| Compound | Symmetry | System | Method | Remark | Result |
|---|---|---|---|---|---|
| Ba2CaH6 | Fm-3m, No. 225 | - | optB88-vdW | without LO-TO splitting | top zone-centre optical mode 1213 1/cm |
| TiCoSi | P4/nmm | at 15 GPa | DFT-LDA | - | computed bandgap energy 0.0 eV |
| HfScAg8 | P4/m, No. 83 | - | GGA-PBEsol | without LO-TO splitting | top zone-centre optical mode 221 1/cm |
| ordered Zr0.5Ti0.5Se2 | P2/m, No. 10 | -1% strain applied along the [010] axis | r²SCAN+D3(BJ) | without LO-TO splitting | top zone-centre optical mode 291 1/cm |
| CeHCl2 | P63/mmc | - | HSE06+D3(BJ) | doubtful | computed bandgap energy 3.7 eV |
| Rb2TlInBr4 | P2/m, No. 10 | - | GGA-PBEsol | without LO-TO splitting | top zone-centre optical mode 92 1/cm |
| MgZnGeO4 | Imma | - | GGA-PBEsol | - | wavenumber of the lowest-lying optical phonon at the Brillouin zone centre (negative if imaginary) 144.8 1/cm; mean clamped-ion dielectric constant 3.947; mean κ_lat (T = 300 K) 16.21 W/mK; orientation-averaged phonon thermal conductivity at room temperature for isotopically pure material 16.64 W/mK; static refractive index n(0) averaged over directions 1.987 |
| ZrPtCuSn | F-43m, No. 216 | - | MACE-MPA-0 (machine-learned potential) | - | G_H 23.28 GPa; modulus of elasticity (Hill average) 66.32 GPa; c11 158.6 GPa; c12 139.7 GPa; c44 41.95 GPa; VRH Poisson's ratio 0.424 |